Calculated properties

| Compound | Space group | Case | Functional | Remark | Result |
|---|---|---|---|---|---|
| Ga3InO6 | P-1 | interstitial hydrogen atom (H_i) | DD-RSH-CAM | - | transition level above valence band (+1/0) 5.19 eV; transition level below conduction band (+1/0) 0.03 eV |
| BiO9Sb3 | P21/m | silicon dopant on an antimony site (Si_Sb), site 4f at 0.47 0.01 0.7 | r2SCAN with HSE06 band edges | - | transition level above valence band (0/-1) 1.16 eV; transition level below conduction band (0/-1) 2.52 eV |
| HgSe3Zn2 | Cc | lithium dopant on a zinc site (Li_Zn), site 4a at 0.0 0.25 0.51 | r2SCAN+rVV10 with HSE06 band edges | - | transition level above valence band (0/-1) 0.04 eV; transition level below conduction band (0/-1) 1.40 eV |
| Ba8In8O19 | Cm | Ba vacancy, site 4b at 0.02 0.36 0.99 | HSE | - | transition level above valence band (0/-2) 1.20 eV; transition level below conduction band (0/-2) 1.31 eV |
| Nb2PS10 | P21212 | nitrogen dopant on a sulfur site (N_S), site 4c at 0.06 0.62 0.4 | HSE | - | transition level above valence band (0/-1) 0.93 eV; transition level below conduction band (0/-1) 1.43 eV |
| celestine (O4SSr) | Pnma | nitrogen dopant on an oxygen site (N_O), site 8d at 0.08 0.02 0.81 | HSE | further charges may be stable | transition level above valence band (+2/0) 1.56 eV; transition level below conduction band (+2/0) 6.54 eV; transition level above valence band (0/-1) 2.70 eV; transition level below conduction band (0/-1) 5.40 eV |
| half-Heusler BiPdY | F-43m | yttrium vacancy defect (Vac_Y) | HSE | - | transition level above valence band (0/-1) 0.00 eV; transition level below conduction band (0/-1) 0.30 eV; transition level above valence band (-1/-2) 0.04 eV; transition level below conduction band (-1/-2) 0.27 eV; transition level above valence band (-2/-3) 0.08 eV; transition level below conduction band (-2/-3) 0.22 eV |
| F7SnY | P21/c | fluorine vacancy defect (Vac_F), site 4e at 0.48 0.23 0.36 | r2SCAN with HSE06 band edges | - | transition level above valence band (+1/0) 5.07 eV; transition level below conduction band (+1/0) 2.60 eV; transition level above valence band (0/-1) 5.28 eV; transition level below conduction band (0/-1) 2.38 eV |
| B-type Sc2O3 | C2/m | interstitial Sc | HSE | - | transition level above valence band (+3/+2) 3.98 eV; transition level below conduction band (+3/+2) 1.25 eV; transition level above valence band (+2/+1) 4.52 eV; transition level below conduction band (+2/+1) 0.71 eV |
| α-quartz SiO2 | P3221 | S on O's site next to a vacancy of Si | PBE0 | S_O–v_Si(-4) may not be converged | transition level above valence band (-2/-4) 7.32 eV |
| β-Ga2O3 | C2/m | nitrogen–aluminum defect pair (N_O–Al_Ga) | HSE | - | transition level above valence band (+1/0) 1.64 eV; transition level below conduction band (+1/0) 2.54 eV; transition level above valence band (0/-1) 2.53 eV; transition level below conduction band (0/-1) 1.65 eV |
| BaMg3N4Ti | Cm | carbon dopant on a nitrogen site (C_N), site 2a at 0.62 0 0.37 | r2SCAN with HSE06 band edges | - | transition level above valence band (+1/0) 0.54 eV; transition level below conduction band (+1/0) 2.78 eV; transition level above valence band (0/-1) 1.26 eV; transition level below conduction band (0/-1) 2.07 eV |